BaHfO2S (P4mm), Fe substituting for Hf, 1 in 8 by DFT-PBEsol => total magnetic moment per cell 4 μB, largest atomic spin magnetic moment 2.739 μB
Si, point defect Va_Si⁰, 32-atom cell by PW91 (remark: doubtful: the moment doesn't fit the electron count, so bands are partly filled on this k-mesh) => total magnetic moment per cell 0.667 μB, largest atomic spin magnetic moment 0.039 μB
ordered Mg₀.₂₅Zn₀.₇₅O (P-43m), point defect Al_Zn, 1 in 12 by BLYP+D3 (remark: doubtful) => total magnetic moment per cell 0.001 μB, largest atomic spin magnetic moment 0.000 μB
ordered Ge₀.₅Si₂.₅N₄ (Pm), point defect Va_Si⁰ (site 4 of 5), 28-atom cell by DFT-r2SCAN => total magnetic moment per cell 4 μB, largest atomic spin magnetic moment 0.649 μB
In2SeS, P substituting for Se in a sheet, 1 in 9 by DFT-r2SCAN => total magnetic moment per cell 1 μB, largest atomic spin magnetic moment 0.326 μB
hexagonal La2O3 (P-3m1), P substituting for O (4-fold site), 11.1% P by DFT-PBE => total magnetic moment per cell 1 μB, largest atomic spin magnetic moment 0.435 μB
Rb₃NaMg₄F₁₂ (rubidium sodium magnesium fluoride) (Im-3m), point defect Hᵢ⁰, 40-atom cell by DFT-PBE => total magnetic moment per cell 1 μB
ZrO₂ (zirconium oxide) (P4₂/nmc), point defect Va_Zr⁰, 24-atom cell by DFT-PBEsol => total magnetic moment per cell 4 μB, largest atomic spin magnetic moment 0.617 μB
ordered Sn₀.₂₅Si₀.₇₅C (P-43m), point defect N_C, 1 in 16 by TPSS (remark: doubtful) => total magnetic moment per cell 0.111 μB, largest atomic spin magnetic moment 0.004 μB
Ge₂N₄Sn (P2₁/m), point defect Va_Sn⁰, 28-atom cell by r2SCAN+rVV10 => total magnetic moment per cell 4 μB, largest atomic spin magnetic moment 0.647 μB
AgInCr₂O₈ (silver indium chromium oxide) (I-4), point defect Ag_Cr⁰ (site 2 of 2), 24-atom cell by DFT-PBE (remark: doubtful) => total magnetic moment per cell 0.976 μB, largest atomic spin magnetic moment 0.162 μB
ordered Cd₀.₂₅Zn₀.₇₅S (P3m1), point defect In_Cd, 1 in 4 by HSEsol (remark: doubtful) => total magnetic moment per cell 0.500 μB, largest atomic spin magnetic moment 0.100 μB
Sc₂YAlO₆ (scandium yttrium aluminum oxide) (Cm), point defect Va_Sc⁰ (site 1 of 2), 30-atom cell by DFT-PBEsol (remark: doubtful: the moment doesn't fit the electron count, so bands are partly filled on this k-mesh) => total magnetic moment per cell 1.754 μB, largest atomic spin magnetic moment 0.361 μB
AlCuN₄Si₂ (I-4), point defect Zn_Al, 1 in 4 by DFT-PBE (remark: doubtful) => total magnetic moment per cell 0.992 μB
ordered In₀.₅Al₀.₅P (P3m1), point defect Pb_Al, 1 in 9 by PBE+D3 (remark: doubtful) => total magnetic moment per cell 0.451 μB, largest atomic spin magnetic moment 0.048 μB
GeO₅SrTi (P2₁/c), point defect Ga_Ge, 1 in 4 by DFT-PBEsol (remark: doubtful) => total magnetic moment per cell 1 μB